At the r²SCAN shifted to the HSE06 gap level, Ba<sub>2</sub>Hf<sub>7</sub>O<sub>16</sub> [R-3] shows a photon energy hν at the 1 per micron onset of direct absorption of 5.95 eV, a calculated optical absorption onset relative to E<sub>g</sub> of 0.25 eV, a photon energy hν at the 10 per micron onset of direct absorption of 6.50 eV, a 589 nm absorption coefficient due to k-conserving transitions of 0.00 per μm and a theoretical maximum power conversion efficiency of a 0.5 μm thick solar cell from direct absorption of 0.0 %.
According to r²SCAN+rVV10, EuLu<sub>2</sub>Se<sub>4</sub> [Pnma] has an electron effective mass of 0.51 m₀.
According to GW (G0W0@r²SCAN), CaLa<sub>2</sub>PtO<sub>6</sub> [P2<sub>1</sub>/c] has a calculated minimum direct band gap of 4.43 eV, a quasi-particle pole strength at the valence band top of 0.77, a Z<sub>CBM</sub> of 0.79, a calculated E<sub>gap</sub> with SO coupling of 4.32 eV and a calculated minimum vertical band gap in the presence of SOC of 4.32 eV.
According to r2SCAN meta-GGA, CaCr<sub>2</sub>Se<sub>4</sub> [P2/m] has a N<sub>v</sub> at 300 K of 1.8e+19 per cm³, a separation of the two highest valence bands in the VBM spin channel of 0.08 eV and an energy offset to the valence-band maximum of the other spin channel of 0.10 eV.
According to r²SCAN shifted to the HSE06 gap, CsPu<sub>3</sub>F<sub>9</sub> [Amm2] has a refractive index n<sub>a</sub> at 589 nm of 1.74, a refractive index n along [010] at λ = 589 nm of 0.56 and a refractive index along the c axis at 589 nm of 0.61.
At the r²SCAN+rVV10 level, LaHBrF [R-3m] shows an average atomic basin volume of lanthanum from Bader analysis of 18.8 Å^3, an average atomic basin volume of hydrogen from Bader analysis of 8.9 Å^3, an average atomic basin volume of bromine from Bader analysis of 36.1 Å^3 and an average atomic basin volume of fluorine from Bader analysis of 12.3 Å^3.
At the r2SCAN meta-GGA level, SrRh<sub>3</sub>Si<sub>7</sub> [R-3c] shows an EFG V<sub>zz</sub> (Sr) of 4.36 ×10²¹ V/m², a quadrupole asymmetry parameter for strontium of 0.00, a magnitude of C<sub>Q</sub>(Sr) of 32.1 MHz, a highest pure quadrupole resonance frequency of strontium of 5.36 MHz, an EFG V<sub>zz</sub> (Rh) of -4.61 ×10²¹ V/m² and a quadrupole asymmetry parameter for rhodium of 0.37.
At the r2SCAN meta-GGA level, Cu<sub>2</sub>ZnF<sub>8</sub> [P2<sub>1</sub>/c] shows an elastic constant C<sub>11</sub> of 91.1 GPa, an elastic constant C<sub>12</sub> of 22.9 GPa, an elastic constant C<sub>13</sub> of 45.1 GPa, an elastic constant C<sub>22</sub> of 49.7 GPa, an elastic constant C<sub>23</sub> of 26.6 GPa and an elastic constant C<sub>33</sub> of 111 GPa.
At the r2SCAN meta-GGA level, monoclinic Li3Mn2US6 [#12] shows a m<sub>e</sub>* along b of 9.2 m₀ and an electron mass parallel to the a-axis of 9.8 m₀.
According to r2SCAN meta-GGA, La<sub>4</sub>Co<sub>2</sub>Ni [I-42d] has an absorption cross section per unit volume of a small sphere in water from 400 to 700 nm of 13 μm²/μm³ and an absorption cross section per unit volume of a small sphere in water from 700 to 1350 nm of 3.2 μm²/μm³.
At the r2SCAN meta-GGA level, KHfON [Pca2<sub>1</sub>] shows a m*<sub>h</sub>,b of 2.8 m₀, a m*<sub>h</sub>,a of 3.3 m₀ and a m<sub>h</sub>* along c of 11 m₀.
At the r2SCAN meta-GGA level, Li2CdGeO4 [Pmn21] shows a m<sub>h</sub>* along c of 1.2 m₀, a m*<sub>h</sub>,a of 4.7 m₀ and a m*<sub>h</sub>,b of 14 m₀.